{"formula": "Al3Ta", "sg": "I4/mmm, tetragonal", "xc": "DFT-r2SCAN", "ratio of absorption cross-section to particle volume for a small sphere suspended in water at wavelengths of 400 to 700 nm [μm²/μm³]": 11, "ratio of absorption cross-section to particle volume for a small sphere suspended in water at wavelengths of 700 to 1350 nm [μm²/μm³]": 4.5}
{"formula": "Pt4ScCa2Si3", "sg": "P-4m2, tetragonal", "xc": "DFT-r2SCAN", "bandgap calculated with spin–orbit coupling (SOC) [eV]": 0.00}
{"formula": "K2ErSbTe4", "sg": "P2/m", "xc": "r2SCAN+rVV10", "CBM effective mass [mₑ]": 0.26}
{"formula": "Ir3TiHf2", "sg": "Immm, orthorhombic", "xc": "DFT-r2SCAN", "shear modulus [GPa]": 89.7, "modulus of elasticity [GPa]": 237, "Poisson coefficient": 0.32, "calculated density [g cm⁻³]": 16.1, "bulk modulus B [GPa]": 221, "elastic anisotropy (universal index)": 0.52}
{"formula": "Al2Fe4Mn2C", "sg": "P4/mmm, tetragonal", "xc": "DFT-r2SCAN", "on-site magnetic moment m_Mn [Bohr magnetons]": 2.78, "on-site magnetic moment m_Al [Bohr magnetons]": -0.15, "on-site magnetic moment m_C [Bohr magnetons]": -0.23}
{"formula": "AlMg2", "sg": "Cmcm, orthorhombic", "xc": "DFT-r2SCAN", "450 nm reflectance [%]": 87, "550 nm reflectance [%]": 87, "633 nm reflectance [%]": 87, "650 nm reflectance [%]": 87}
{"formula": "Ga4Rh5Ta", "sg": "P4/mmm, tetragonal", "xc": "DFT-r2SCAN", "E_form [eV per atom]": -0.7}
{"formula": "CoNi3Pt12", "sg": "P4/mmm", "xc": "DFT-r2SCAN", "Fermi-level DOS projected onto Co 3d orbitals (per eV per Co atom)": 0.59, "Fermi-level DOS projected onto Ni 3d orbitals (per eV per Ni atom)": 1.61, "Fermi-level DOS projected onto Pt 5d orbitals (per eV per Pt atom)": 0.97}
{"formula": "Al2HfSi", "sg": "Cmcm, orthorhombic", "xc": "DFT-r2SCAN", "unscreened free-carrier plasma energy ħω_p [eV]": 4.44, "minimum unscreened plasma energy over polarizations [eV]": 3.40, "lowest plasmon frequency [eV]": 17.40, "plasmonic quality factor −ε1/ε2 at 633 nm": 0.00, "solar absorptance αs (opaque) [%]": 38, "daylight transmission at 10 nm thickness [%]": 12}
{"formula": "Sn3AlV12", "sg": "Pmmm, orthorhombic", "xc": "DFT-r2SCAN", "Fermi-level DOS including spin-orbit effects [per eV per atom]": 0.65}
{"formula": "InScRb2O4", "sg": "P-3m1, trigonal", "xc": "DFT-r2SCAN", "E_form [eV per atom]": -2.3}
{"formula": "CuLuO2", "sg": "P6_3/mmc, hexagonal", "xc": "DFT-HSE06", "calculated bandgap energy [eV]": 3.9}